Compound & Symmetry & Case & Method & Remark & Result \\
\hline
ZnO & - & Ag-H pair (Ag$_{\mathrm{Zn}}$–H$_{\mathrm{i}}$), charge +1, spin 1/2, about Cs symmetry, nucleus: O with 4 Zn at 1.96 to 2.04 Å, 3.09 Å from the atom with the most spin & r2SCAN on HSE06 geometries & sensitive to the k-mesh & e²qQ/h for ¹⁷O 0.47 MHz; ∫(ρ↑ − ρ↓) dV over the atom's Voronoi cell 0.014 electrons \\
HfO$_2$ & No. 29 & Ta-H pair (Ta$_{\mathrm{Hf}}$–H$_{\mathrm{i}}$), charge -3, spin 1/2, about C1 symmetry, nucleus: O with 3 Hf at 2.10 to 2.24 Å and 1 Ta at 2.33 Å, 2.33 Å from the atom with the most spin & r2SCAN on HSE06 geometries & the electron may be partly the host's own; the sign means little, as η is near 1 & e²qQ/h for ¹⁷O -1.26 MHz \\
cubic Y$_2$O$_3$ & - & Cu-on-Y substitution (Cu$_{\mathrm{Y}}$), charge -1, spin 1/2, on the Y site with 6 O at a mean 2.28 Å, about C1 symmetry, nucleus: O with 1 Cu at 2.05 Å and 3 Y at 2.24 to 2.33 Å, 2.05 Å from the atom with the most spin & r2SCAN on HSE06 geometries & - & e²qQ/h for ¹⁷O -3.53 MHz; ∫(ρ↑ − ρ↓) dV over the atom's Voronoi cell 0.055 electrons \\
rutile TiO$_2$ & No. 136 & Mn-on-Ti substitution (Mn$_{\mathrm{Ti}}$), charge -1, spin 2, about D2h symmetry, nucleus: O with 2 Ti at 1.89 to 1.98 Å and 1 Mn at 1.95 Å, 1.95 Å from the atom with the most spin, mean of 4 alike & r2SCAN on HSE06 geometries & - & e²qQ/h for ¹⁷O -2.95 MHz; ∫(ρ↑ − ρ↓) dV over the atom's Voronoi cell 0.007 electrons \\
alpha-Al$_2$O$_3$ & No. 167 & Ge-Zr pair (Ge$_{\mathrm{Al}}$–Zr$_{\mathrm{Al}}$), charge -1, spin 1/2, about C3 symmetry, nucleus: O with 3 Al at 1.82 to 1.92 Å and 1 Ge at 2.00 Å, 2.0 Å from the atom with the most spin, mean of 3 alike & r2SCAN on HSE06 geometries & - & e²qQ/h for ¹⁷O -1.79 MHz; ∫(ρ↑ − ρ↓) dV over the atom's Voronoi cell 0.068 electrons \\
MgO & - & Li-vacancy pair (Li$_{\mathrm{Mg}}$–V$_{\mathrm{Mg}}$), charge 0, spin 1/2, about C2v symmetry, nucleus: O with 1 O at 1.33 Å, 1 Li at 2.07 Å and 2 Mg at 2.32 Å, with the most spin, mean of 2 alike & r2SCAN on HSE06 geometries & the sign means little, as η is near 1 & e²qQ/h for ¹⁷O 15.0 MHz \\
ZrSiO$_4$ & No. 141 & H interstitial (H$_{\mathrm{i}}$), charge 0, spin 1/2, about C1 symmetry, nucleus: O with 1 Si at 1.61 Å and 2 Zr at 2.19 Å, 2.19 Å from the atom with the most spin & hybrid DFT (HSE06) & this charge is never the stable one; the sign means little, as η is near 1 & e²qQ/h for ¹⁷O -2.72 MHz; nuclear quadrupole coupling asymmetry η 0.95 \\
HfSiO4 & I41/amd & Al on Si's site next to Ti on Hf's site, charge 0, spin 1/2, about Cs symmetry, nucleus: O with 1 Al at 1.83 Å, 1 Ti at 2.12 Å and 1 Hf at 2.41 Å, with the most spin & r2SCAN on HSE06 geometries & - & e²qQ/h for ¹⁷O -12.0 MHz; ∫(ρ↑ − ρ↓) dV over the atom's Voronoi cell 0.749 electrons \\
m-ZrO$_2$ & - & Al-N pair (Al$_{\mathrm{Zr}}$–N$_{\mathrm{O}}$), charge +1, spin 1/2, on the O site with 3 Zr at a mean 2.09 Å, about C1 symmetry, nucleus: O with 3 Zr at 2.03 to 2.19 Å, 2.84 Å from the atom with the most spin & r2SCAN on HSE06 geometries & this charge is never the stable one & e²qQ/h for ¹⁷O 0.62 MHz; ∫(ρ↑ − ρ↓) dV over the atom's Voronoi cell 0.020 electrons \\
rutile SnO$_2$ & No. 136 & N-Zn pair (N$_{\mathrm{O}}$–Zn$_{\mathrm{Sn}}$), charge -2, spin 1/2, about C2v symmetry, nucleus: O with 2 Sn at 1.98 to 2.00 Å and 1 Zn at 2.14 Å, 2.95 Å from the atom with the most spin, mean of 4 alike & r2SCAN on HSE06 geometries & the sign means little, as η is near 1 & e²qQ/h for ¹⁷O 5.61 MHz \\
beta-Ga$_2$O$_3$ & - & Fe-Li pair (Fe$_{\mathrm{Ga}}$–Li$_{\mathrm{Ga}}$), charge -1, spin 2, on the Ga site with 4 O at a mean 1.84 Å and the Ga site with 6 O at a mean 2.00 Å, about C1 symmetry, nucleus: O with 3 Ga at 1.86 to 2.07 Å and 1 Fe at 2.12 Å, 2.12 Å from the atom with the most spin & r2SCAN on HSE06 geometries & - & e²qQ/h for ¹⁷O -2.21 MHz; ∫(ρ↑ − ρ↓) dV over the atom's Voronoi cell 0.059 electrons \\
low quartz (SiO$_2$) & - & Ge-K pair (Ge$_{\mathrm{Si}}$–K$_{\mathrm{i}}$), charge 0, spin 1/2, about C1 symmetry, nucleus: O with 1 Si at 1.60 Å, 1 Ge at 1.83 Å and 1 K at 2.88 Å, 1.83 Å from the atom with the most spin & r2SCAN on HSE06 geometries & this charge is never the stable one & e²qQ/h for ¹⁷O -5.51 MHz; ∫(ρ↑ − ρ↓) dV over the atom's Voronoi cell 0.022 electrons \\